First-principles data

We ran DFT-HSE06 on InAlBP$_{3}$(11$\bar{2}$0) [P3m1, no. 156] (3.7 Å thick) and found that its theoretical band-gap energy is 2.2 eV.
When the neutral tellurium vacancy (V$_{\mathrm{Te}}$) (next to 3 Hf) in a sheet of Hf$_{2}$NbTe$_{6}$ (27 atoms/cell) is calculated with optB88-vdW, the work function is 4.9 eV.
We ran DFT-r2SCAN on Rh$_{2}$CoSb(100) [I4/mmm, no. 139] (5.9 Å thick) and found that its surface formation energy is 1.7 J/m^2.
We ran DFT-HSE06 on GaAl$_{4}$PAs$_{4}$(100) [Imm2, no. 44] (4.0 Å thick) and found that its theoretical lowest direct band-gap energy E$_{dir}$ is 2.726 eV.
When Zr$_{3}$S$_{4}$Se$_{2}$ [P$\bar{3}$m1, no. 164] is calculated with HSE06+D3(BJ), the theoretical maximum gap around the Fermi energy is 1.278 eV and the theoretical HOMO-LUMO energy gap ΔE$_{HL}$ is 1.278 eV.
We ran PET-OMat-S (machine-learned potential) on a neutral lanthanum-on-ruthenium antisite (La$_{\mathrm{Ru}}$) (next to 3 In and 6 La) in LaRuIn [P31m, no. 157] (vs. pure elements, 27 atoms/cell) and found that its E$_{form}$ is 1.2 eV.
We ran DFT (LDA) on Ag$_{9}$Cu [P4/mmm, no. 123] (remark: doubtful: it includes the strain energy of another functional's geometry) and found that its formation energy per atom is 0.0 eV per atom.
We ran DFT-PBEsol on Co$_{5}$GeSi$_{4}$(110) [P4/m, no. 83] (18.1 Å thick) and found that its density of states within about 0.2 eV of the Fermi energy is 0.502 states/eV per atom.
We ran r2SCAN+SOC on the (110) surface of Zr4NbZn5 [P4/mmm] (7.1 Å film) (remark: doubtful: it includes the strain energy of another functional's geometry) and found that its surface formation energy is 1.8 J/m^2.
When Au substituting for Ru in WRuNi2 [I-4m2] (1 in 8) is calculated with DFT-r2SCAN, the lattice parameter along the a axis is 3.696 angstrom, the c is 7.404 angstrom, the mean dopant–neighbour distance over the 12 closest atoms is 2.650 angstrom and the relative change in volume per atom is 0.710 %.
When Fr$_{4}$OCl$_{2}$(100) [I4/mmm, no. 139] (8.7 Å thick) is calculated with DFT-r2SCAN, the valence band maximum below the vacuum level is 1.9 eV.
When copper on the chromium site (Cu$_{\mathrm{Cr}}$) in Cr$_{2}$Ir [Fd$\bar{3}$m, no. 227] (1 in every 16 substituted) is calculated with DFT-r2SCAN, the lattice parameter along the a axis is 6.634 angstrom, the mean dopant–neighbour distance over the 6 closest atoms is 2.378 angstrom and the relative change in volume per atom is 0.161 %.